Calculated properties

r²SCAN on HSE06 geometries gives an In-site vacancy (V_In) in c-In2O3 (charge +1, spin 1, on the In site with 6 O at a mean 2.19 Å, about C1 symmetry, nucleus: In with 6 O at 2.13 to 2.20 Å, 2.17 Å from the atom with the most spin) (remark: a lower, rearranged state exists; the state is in doubt) a CQ(¹¹⁵In) of -111 MHz and a N↑ − N↓ in the atom's Voronoi cell of -0.004 electrons. RPBE at r²SCAN's lattice predicts that the C–Ge complex (C_O–Ge_Al) in alpha-Al2O3 (space group R-3c, no. 167) (charge -1, C1 symmetry, local vibrational mode: the highest of 2) (remark: its lab check passed, but had no case like this) has a harmonic wavenumber of 1077 cm⁻¹. rev-vdW-DF2 predicts that CH3CH(CH3)OH adsorbed on the (131) surface of C54-phase TiSi2 with mixed Si/Ti termination (lattice parameters a < b < c) (remark: this method missed its lab check on binding energies) has a ΔG_ads (harmonic approximation, 200 °C, 10 Pa) of -0.24 eV, a ΔG_ads (harmonic approximation, 300 °C, 10 Pa) of 0.00 eV and a ΔG_ads (harmonic approximation, 400 °C, 10 Pa) of 0.24 eV. r²SCAN+rVV10 predicts that the reaction O-H* + HfCp(OMe)3 → O-Hf(C5H5)(OMe)2* + MeOH (with further changes of bonds; HfCp(OMe)3 = (cyclopentadienyl)trimethoxohafnium) on TiN(111), with a full layer of O in the places of the next N, and H on one O in three (0.93 nm² cell) (remark: other bonds change too) has a bond distance of the new Hf-O bond in the final state of 2.35 angstrom. DD-PBE0 on HSE06 geometries gives B on Ga's site next to interstitial N in wurtzite GaN (space group P63mc) (charge +2, spin 1/2, about Cs symmetry, nucleus: B with 3 N at 1.45 to 1.47 Å, part of the defect, 1.45 Å from the atom with the most spin) an isotropic component of the boron-11 hyperfine interaction of -19.1 MHz, a dipolar hyperfine coupling T of ¹¹B (A∥ = a_iso + 2T) of 2.41 MHz, a nuclear quadrupole coupling constant of ¹¹B of 4.11 MHz and a N↑ − N↓ in the atom's Voronoi cell of -0.007 electrons. ωB97M-V//ωB97X-D3(BJ) predicts that the gas-phase dissociative ionization e⁻ + AsOCl3 → AsOCl2⁺ + Cl + 2 e⁻ (remark: not checked against measurements) has a 0 K thermochemical limit for the reaction of 12.43 eV. CCSD(T)//ωB97X-D3(BJ) gives dissociative ionization of gas-phase RuBr4 by electron impact to give RuBr3⁺ + Br + 2e⁻ (remark: not checked against measurements; a ground state's spin is unsure) a 0 K thermochemical limit for the reaction of 11.13 eV. HSE06 ΔSCF on r²SCAN+rVV10 geometries gives a Cl atom (bonded to Si of the surface; one of 2 alike) of reacted Cl2 (split into 2 × Cl (on Si)) on pristine p(2×2)-reconstructed Si(100) with buckled dimers (coverage 0.85 per nm²) (remark: not checked against measurements; other products may be lower) a chemical shift ΔEb of the chlorine 2p3/2 binding energy relative to chlorine bonded to chlorine in Cl2 vapour of -3.98 eV. RPBE on rescaled r²SCAN geometries predicts that a substrate-free layer, 0.41 nm thick, parallel to the (11-20) plane of hexagonal Os (space group P63/mmc, no. 194) (3 atomic layers) (remark: not checked against measurements) has a per-atom excess energy E_exc vs. bulk (0 K) of 1.492 eV atom⁻¹ and an energy relative to bulk, normalised to the nominal surface area (T = 0 K) of 3.44 J/m2. HSE06 (relaxed in HSE06) predicts that the nitrogen-on-oxygen substitutional defect in amorphous indium-gallium-zinc oxide (In:Ga:Zn molar ratio of 3:1:2) (at an O site originally bonded to Ga at 1.88 Å, Zn at 2.01 Å, In at 2.10 Å, In at 2.16 Å, Fermi level at the conduction band minimum, against ½N2 and ½O2) (remark: a learned potential made the glass; not checked against measurements, and a related check on crystals missed; one site in one model; may include the glass's own relaxation) has an E_form, charge state +1 of 4.46 eV, an E_form, charge state 0 of 4.70 eV and an E_form, charge state -1 of 3.55 eV. HSE06 hybrid DFT gives a Pd dopant on a W site (Pd_W) in 2H-WSe2 an E_ZPL (electron capture, initial charge 0) of 0.77 eV, a relaxation energy E_rel (electron capture, initial charge 0) of 0.07 eV, an emission maximum assuming radiative electron capture by a center of charge 0 of 0.71 eV and a FWHM at room temperature of the luminescence from electron capture by a centre of charge 0 of 0.14 eV. PBEsol on rescaled r²SCAN geometries predicts that cleavage through a sheet of interstitial H in the (111) plane of Al (space group Fm-3m) (14.52 H per nm² or 1 per primitive cell of the plane, neutral cell, cut between atomic planes 2.30 Å apart) (remark: not checked against measurements; the guests by themselves already part the crystal) has a change in the work of rigid separation from the pure host value, per hydrogen atom of -0.02 eV, an ideal cleavage strength (rigid separation, estimated at the opening where the r2SCAN stress peaks) of 15.6 GPa and a relative change in peak traction compared with the pure crystal, estimated at the r2SCAN peak opening of 28.7 %. RPBE//r²SCAN+rVV10 gives the etch step *Ir + *Br → IrBr(g) (the Ir is an adatom, and takes Br from the terrace) on Ir(111) with 1.0 Br per nm² on its terrace (1.02 nm² cell) (remark: not checked against measurements; its electronic state is in doubt) a ΔE_rxn (to adsorbed products) of -0.46 eV and a ΔEr to the lowest-energy adsorbed product found of -1.19 eV. binary-encounter-Bethe (BEB) theory on Hartree-Fock orbitals with an ωB97M-V threshold gives gaseous Zr(OEt)4 (name: tetraethoxozirconium) (remark: not checked against measurements; Hartree-Fock's electronic state may differ from DFT's) an electron-impact ionization rate constant (Maxwellian EEDF, Te = 2 eV) of 5.7e-16 m³/s, an electron-impact ionization rate constant (Maxwellian EEDF, Te = 3 eV) of 4.9e-15 m³/s, an electron-impact ionization rate constant (Maxwellian EEDF, Te = 5 eV) of 3.4e-14 m³/s and an electron-impact ionization rate constant (Maxwellian EEDF, Te = 10 eV) of 1.9e-13 m³/s. HSE06-D3(BJ)//r²SCAN+rVV10 gives the reaction [C2H3O2]* + MoO2(acac)2 → acac* + [C2H3O2]MoO2(acac) (MoO2(acac)2 = bis(acetylacetonato)dioxomolybdenum) at a full inhibitor layer of acetic acid (bound by AcOH + NH2* → C2H3O2* + NH3; 4.3 per nm²), less one molecule per cell, on a-Si3N4 with an areal density of 4.3 per nm² for NH2 and 4.3 per nm² for NH (1.16 nm² cell) (remark: not checked against measurements; a higher saddle may lie on the way; a structure isn't fully relaxed; from a constrained structure, not a true saddle; its edge-sharing tetrahedra may be unusually reactive; one patch of a glass that a learned potential made; the slab has a lower form) an apparent activation energy relative to the separated reactants of 2.56 eV. rev-vdW-DF2//r²SCAN+rVV10 predicts that the reaction 1/2 Cl2(g) → Cl(surface) on initially bare Cu(110), after adsorbing 11.2 Cl per nm² (0.72 nm² cell) (remark: r2SCAN+rVV10 missed its lab check; a rebuilt layer, which a real surface needn't reach) has a ΔEr averaged over coverage from 0 to this value of -1.68 eV and a ΔEr averaged over the coverage interval starting at 8.4 nm⁻² and ending at this coverage of -0.79 eV. rev-vdW-DF2 gives RhO(hfac) adsorbed on Rh(111) (hfac: hexafluoroacetylacetonate) a Bader net charge Q_ads of -1.03 e, a ΔWF on adsorption, 1.57 nm² per adsorbate of 0.22 eV and a highest harmonic wavenumber of the adsorbate of 3009 cm⁻¹. r²SCAN+rVV10 predicts that Sb_BV_N in an unsupported honeycomb BN monolayer (h-BN) (remark: depends on the cell's size; not checked against measurements) has a formation energy when neutral (from solid Sb, α-B and N2 gas) of 9.04 eV. r²SCAN+rVV10 predicts that rock salt GaN with Sc on 20.8% of the cation sites (stress-free, one quasi-random Ga38Sc10N48 cell) has an ECN of Ga of 5.9, an average bond length of Ga of 2.120 angstrom, an ECN of Sc of 6.0, an average bond length of Sc of 2.191 angstrom, an ECN of N of 5.9 and an average bond length of N of 2.133 angstrom. r²SCAN+rVV10 gives the reaction Sb (adatom) + Ge (top layer) → Sb (top layer) + Ge (adatom) (an adatom's exchange into the top layer) on clean Si(001)-2x1, Ge top layer (2.36 nm² cell) (remark: not checked against measurements) a reaction barrier of 0.94 eV and a reverse barrier of 0.98 eV. r²SCAN with a full core hole gives an O atom (neighbours Ga at 1.86 Å (which has 5 O), Ga at 1.91 Å (5 O), In at 2.15 Å (5 O)) in amorphous In-Ga-Zn oxide (In:Ga:Zn = 2:1:2) (defect-free, quenched sample 1, 1 eV broadening, energy scale calibrated to ZnO's measured peak) (remark: such values missed their lab check; a learned potential made the glass) an onset energy of the oxygen K-edge NEXAFS spectrum at the 0.25 Mb level of 532.21 eV, a center of gravity of the O K-edge absorption from 528 to 548 eV of 538.93 eV, a X-ray absorption peak energy Ep (O K edge, 1st of 3 peaks) of 534.6 eV, an absorption peak position E_peak at the O K edge (peak 2 of 3) of 538.2 eV and an O K-edge photoabsorption peak location (no. 3 of 3) of 541.7 eV. transition-state theory on r²SCAN+rVV10 gives the reaction [C5H7O2]* + MoCl5 → Cl* + [C5H7O2]MoCl4* at a full inhibitor layer of acetylacetone (enol) (bound by Hacac + OH* → C5H7O2* + H2O; 2.8 per nm²), less one molecule per cell, on wz-CoO(0001) with 5.7 bridging OH nm⁻², as a model of the native oxide on cobalt (1.40 nm² cell, gas at 10 Pa) (remark: not checked against measurements; in the adsorbed product the ligand only bridges to the surface; its electronic state is in doubt; other bonds change too; the product can fall back, so it assumes a further step that takes 1 s; with estimated vibrations) a log10(net TOF / s⁻¹) at 250 °C, without competing reactions of -9.8, a log10(net TOF / s⁻¹) at 400 °C, without competing reactions of -7.5 and a log10(net TOF / s⁻¹) at 550 °C, without competing reactions of -6.0. rev-vdW-DF2//r²SCAN+rVV10 gives the reaction Hf(Me2amd)3* + F* → Hf vacancy + HfF(Me2amd)3(g) (Me2amd = N,N'-dimethylacetamidinate) at a top Hf atom (originally bonded to 5 F and 1 O) on a-HfO2 with 6.7 F/nm² (1.19 nm² cell) (remark: not checked against measurements; a state may be metastable; crowded by its periodic images; one patch of a glass that a learned potential made; the surface is metastable, as it has a lower form) an energy required for desorption of the etch product of 4.11 eV. optB88-vdW//rev-vdW-DF2 gives Mo(NH2)F6* → Mo(HF)(NH)F5* on the Mo/N-terminated β-Mo2N(001) surface (remark: this method puts whole depositions too far uphill; a bond is so stretched that an adsorbate may be little more than its pieces) a ΔE_rxn (species adsorbed separately) of 0.70 eV.